Calculated properties

r²SCAN+SOC run on Ru5Pt in P-6m2, neutral Ru vacancy (V_Ru) (site 3 of 3), under +1.5% of biaxial strain in the (0001) plane, 24-atom cell, Ru-rich (remark: doubtful: it includes the strain energy of another functional's geometry) finished: E_f = 3.32 eV
PBE+D3(BJ) run on NbWSn2S8 in Cm, sheet, 1 layer finished: workfunction = 5.91 eV
r²SCAN+D3(BJ) run on In2SeS in Cm, sheet, 2 layers finished: avg. NN distance r_NN = 2.580 Å, z_max − z_min of the atomic positions = 7.851 Å, mean layer spacing = 4.697 Å
WC run on CsCl-type CsBr in Pm-3m, (110) surface, 9.0 Å film (remark: doubtful: it includes the strain energy of another functional's geometry) finished: specific surface energy = 0.14 J/m²
DFT (PBE) run on Hg2SSe in Cm, (010) surface, 8.5 Å film finished: IP = 5.51 eV
PBE+D3(BJ) run on TiSnS3Te in P3m1 finished: lattice parameter a = 3.604 Å, unit cell dimension c = 11.93 Å
DFT (PBE) run on TiVO4 in Pmn21 finished: near-Fermi-level density of states (DOS, window half-width ≈ 0.4 eV) = 0.340 states/eV per atom, spin polarisation near the Fermi level = 93.02 %, largest atomic spin magnetic moment = 0.788 μ_B
DFT-LDA run on W2MoN3 in P-6m2, neutral W vacancy (V_W), under +2% of biaxial strain in the (0001) plane, 24-atom cell finished: near-Fermi-level density of states (DOS, window half-width ≈ 0.4 eV) = 0.461 states/eV per atom
DFT-LDA run on Mg7ZnO8 in Cmmm, N substituting for O (site 2 of 4), 1 in 16 finished: lattice parameter a = 5.924 Å, lattice parameter b = 11.84 Å, unit cell dimension c = 4.151 Å, mean dopant–neighbour distance over the 6 closest atoms = 2.075 Å, ΔV/V (per-atom volumes) = 0.367 %
DFT (PBE) run on TiMoN2 in P-3m1, (10-10) surface, 5.0 Å film finished: avg. NN distance r_NN = 2.047 Å, slab thickness between the outermost nuclei = 3.687 Å, minimum interatomic distance = 1.964 Å
HSEsol run on Al2PAs in R3m, (11-20) surface, 7.9 Å film finished: computed E_g^dir = 2.242 eV
DFT (PBEsol) run on Al3BP4 in P-43m finished: volume = 18.0 Å³ per atom
r2SCAN meta-GGA run on Ti6GaAl5 in C2/m, neutral Al vacancy (V_Al) (site 1 of 3), 36-atom cell finished: near-Fermi-level density of states (DOS, window half-width ≈ 0.4 eV) = 0.795 states/eV per atom
DFT (PBE) run on Hf3ZrO8 in Pmm2, neutral Hf vacancy (site 1 of 2), 24-atom cell finished: average outward displacement of the defect's nearest neighbors = 0.196 Å, largest displacement of a host atom = 0.358 Å
DFT (PBEsol) run on Ca2ZnN2 in I4/mmm, neutral Zn on the Ca site (Zn_Ca), 25-atom cell finished: average outward displacement of the defect's nearest neighbors = -0.073 Å, largest displacement of a host atom = 0.080 Å
PW91 run on rutile stannic oxide (remark: doubtful: it includes the strain energy of another functional's geometry) finished: E_form = -1.71 eV atom⁻¹ [experiment: formation enthalpy -138.8 kcal/mol (rutile)]